DFT results

Task: estimate the r2SCAN shifted to the HSE06 gap + spin-orbit coupling result for KPaN2 (R-3m).
Answer: long-wavelength index of refraction 2.35, optical permittivity ε_opt 5.53, real part of the complex refractive index at 589 nm 2.47, static electronic birefringence 0.369, Δn(589 nm) 0.442 and V-number 14

Task: estimate the r2SCAN shifted to the HSE06 gap result for monoclinic Sr2PdZrO6 (P21/c).
Answer: long-wavelength index of refraction 2.29, optical permittivity ε_opt 5.24, real part of the complex refractive index at 589 nm 2.41, static electronic birefringence 0.009, Δn(589 nm) 0.009 and V-number 13

Task: estimate the r2SCAN+rVV10 shifted to the HSE06 gap result for triclinic C18H20Cl6N2O2Pt (P-1).
Answer: long-wavelength index of refraction 1.90, optical permittivity ε_opt 3.62, real part of the complex refractive index at 589 nm 1.98, static electronic birefringence 0.347, Δn(589 nm) 0.404 and V-number 15

Q: What does r2SCAN+U shifted to the HSE06 gap give for monoclinic Sr2CoTeO6 (P21/c)?
A: The long-wavelength index of refraction is 1.95, the optical permittivity ε_opt is 3.81, the real part of the complex refractive index at 589 nm is 1.99, the static electronic birefringence is 0.011, the Δn(589 nm) is 0.011 and the V-number is 31.

Task: estimate the r2SCAN+rVV10 shifted to the HSE06 gap result for orthorhombic GaCrSe3 (Cmc21).
Answer: long-wavelength index of refraction 2.97, optical permittivity ε_opt 8.83, real part of the complex refractive index at 589 nm 3.64, static electronic birefringence 0.235, Δn(589 nm) 0.045 and threshold energy for direct absorption of 1 per micrometer 1.83 eV

Task: estimate the r2SCAN shifted to the HSE06 gap result for tetragonal Ba2HfO4 (I4/mmm).
Answer: long-wavelength index of refraction 1.97, optical permittivity ε_opt 3.87, real part of the complex refractive index at 589 nm 2.00, static electronic birefringence 0.038, Δn(589 nm) 0.041 and V-number 40

Task: estimate the r2SCAN shifted to the HSE06 gap result for triclinic RuP2O7 (P-1).
Answer: long-wavelength index of refraction 1.91, optical permittivity ε_opt 3.67, real part of the complex refractive index at 589 nm 2.04, static electronic birefringence 0.139, Δn(589 nm) 0.216 and threshold energy for direct absorption of 1 per micrometer 2.31 eV

Task: estimate the r2SCAN+rVV10 shifted to the HSE06 gap result for tetragonal Ca2EuSbBr3 (P4/mmm).
Answer: long-wavelength index of refraction 2.20, optical permittivity ε_opt 4.84, real part of the complex refractive index at 589 nm 2.12, static electronic birefringence 0.064, Δn(589 nm) 0.027 and threshold energy for direct absorption of 1 per micrometer 1.64 eV

Task: estimate the r2SCAN shifted to the HSE06 gap result for rhombohedral HgZnS2 (R3m).
Answer: long-wavelength index of refraction 2.56, optical permittivity ε_opt 6.55, real part of the complex refractive index at 589 nm 2.75, static electronic birefringence 0.086, Δn(589 nm) 0.259 and threshold energy for direct absorption of 1 per micrometer 1.43 eV

Task: estimate the r2SCAN shifted to the HSE06 gap result for Ca2NH (Fd-3m).
Answer: long-wavelength index of refraction 2.17, optical permittivity ε_opt 4.71, real part of the complex refractive index at 589 nm 2.31, threshold energy for direct absorption of 1 per micrometer 2.96 eV, calculated absorption onset energy minus bandgap 0.52 eV and threshold energy for direct absorption of 10 per micrometer 3.53 eV

Q: What does r2SCAN+rVV10 shifted to the HSE06 gap give for cubic Sm3Au3Sb4 (I-43d) (remark: 4f levels left out)?
A: The long-wavelength index of refraction is 4.61, the optical permittivity ε_opt is 21.2, the real part of the complex refractive index at 589 nm is 4.97, the threshold energy for direct absorption of 1 per micrometer is 1.22 eV, the calculated absorption onset energy minus bandgap is 0.31 eV and the threshold energy for direct absorption of 10 per micrometer is 1.60 eV.

Task: estimate the r2SCAN shifted to the HSE06 gap result for monoclinic Ba4Ru3PoO12 (C2/m).
Answer: long-wavelength index of refraction 2.80, optical permittivity ε_opt 7.82, real part of the complex refractive index at 589 nm 2.23, static electronic birefringence 0.955, Δn(589 nm) 0.173 and threshold energy for direct absorption of 1 per micrometer 1.56 eV

Q: What does r2SCAN+rVV10 shifted to the HSE06 gap give for Rb2AgCaCl5 (Cmc21)?
A: The long-wavelength index of refraction is 1.68, the optical permittivity ε_opt is 2.84, the real part of the complex refractive index at 589 nm is 1.71, the static electronic birefringence is 0.007, the Δn(589 nm) is 0.007 and the V-number is 44.

Task: estimate the r2SCAN shifted to the HSE06 gap result for LiSH (Ama2).
Answer: long-wavelength index of refraction 1.76, optical permittivity ε_opt 3.08, real part of the complex refractive index at 589 nm 1.79, static electronic birefringence 0.038, Δn(589 nm) 0.036 and V-number 33

Task: estimate the r2SCAN+rVV10 shifted to the HSE06 gap result for monoclinic C8H12MnN10O2 (Cc).
Answer: long-wavelength index of refraction 1.65, optical permittivity ε_opt 2.73, real part of the complex refractive index at 589 nm 1.67, static electronic birefringence 0.196, Δn(589 nm) 0.210 and V-number 43

Q: What does r2SCAN shifted to the HSE06 gap give for CsLiZn2H6 (C2/c)?
A: The long-wavelength index of refraction is 1.70, the optical permittivity ε_opt is 2.89, the real part of the complex refractive index at 589 nm is 1.74, the static electronic birefringence is 0.055, the Δn(589 nm) is 0.066 and the V-number is 25.

Q: What does r2SCAN+rVV10 shifted to the HSE06 gap give for tetragonal Rb2Mg2InBr7 (I4/mmm)?
A: The long-wavelength index of refraction is 1.85, the optical permittivity ε_opt is 3.44, the real part of the complex refractive index at 589 nm is 1.90, the static electronic birefringence is 0.003, the Δn(589 nm) is 0.005 and the V-number is 24.

Task: estimate the r2SCAN shifted to the HSE06 gap result for trigonal CdMnPoO6 (P-31c).
Answer: long-wavelength index of refraction 2.36, optical permittivity ε_opt 5.55, real part of the complex refractive index at 589 nm 2.52, static electronic birefringence 0.256, Δn(589 nm) 0.321 and threshold energy for direct absorption of 1 per micrometer 2.91 eV

Task: estimate the r2SCAN shifted to the HSE06 gap result for monoclinic KAcCuO3 (C2/m).
Answer: long-wavelength index of refraction 2.12, optical permittivity ε_opt 4.48, real part of the complex refractive index at 589 nm 2.28, static electronic birefringence 0.666, Δn(589 nm) 0.983 and threshold energy for direct absorption of 1 per micrometer 3.30 eV

Q: What does r2SCAN+rVV10 shifted to the HSE06 gap give for C32H24N2O14Rh2 (P-1)?
A: The long-wavelength index of refraction is 1.79, the optical permittivity ε_opt is 3.21, the real part of the complex refractive index at 589 nm is 1.88, the static electronic birefringence is 0.286, the Δn(589 nm) is 0.364 and the threshold energy for direct absorption of 1 per micrometer is 2.29 eV.

Q: What does r2SCAN shifted to the HSE06 gap give for triclinic KLi2PbF8 (P-1)?
A: The long-wavelength index of refraction is 1.47, the optical permittivity ε_opt is 2.17, the real part of the complex refractive index at 589 nm is 1.49, the static electronic birefringence is 0.130, the Δn(589 nm) is 0.150 and the V-number is 36.

Q: What does r2SCAN shifted to the HSE06 gap give for TlCu3S2 (C2/m)?
A: The long-wavelength index of refraction is 3.18, the optical permittivity ε_opt is 10.1, the real part of the complex refractive index at 589 nm is 3.79, the static electronic birefringence is 0.136, the Δn(589 nm) is 0.193 and the threshold energy for direct absorption of 1 per micrometer is 1.42 eV.

Q: What does r2SCAN+U shifted to the HSE06 gap give for CsSrMoF6 (Imma)?
A: The long-wavelength index of refraction is 1.53, the optical permittivity ε_opt is 2.34, the real part of the complex refractive index at 589 nm is 1.54, the static electronic birefringence is 0.019, the Δn(589 nm) is 0.020 and the V-number is 62.

Q: What does r2SCAN shifted to the HSE06 gap give for monoclinic RbCrPuO6 (P21)?
A: The long-wavelength index of refraction is 1.83, the optical permittivity ε_opt is 3.37, the real part of the complex refractive index at 589 nm is 1.89, the static electronic birefringence is 0.216, the Δn(589 nm) is 0.228 and the V-number is 17.